First-principles data

1. BeZn3S2Se2 (space group Cmm2), -1% biaxial strain in the (001) plane: DFT-PBEsol static dielectric constant 9.1
2. CsScTe2 (space group C2/c): DFT-r2SCAN static dielectric constant 8.2
3. SrSc2O4 (space group Cmcm): DFT-r2SCAN static dielectric constant 20.8
4. SrPbHgO2ICl (space group Cm): DFT-PBEsol static dielectric constant 14.3
5. MgLa2TiO6 (space group R-3): DFT-PBEsol static dielectric constant 55.5; vs experiment: MgLa2TiO6 (complex perovskite, P21/c): static permittivity 27.6 (at microwave frequency)
6. tetragonal Zr2HfGeO8 (space group I-42m): DFT-r2SCAN static dielectric constant 22.1
7. CuPbAsO4 (space group P-1): DFT-PBEsol static dielectric constant 13.8
8. monoclinic Cd2ZnC3N6 (space group C2/m): DFT-r2SCAN static dielectric constant 13.2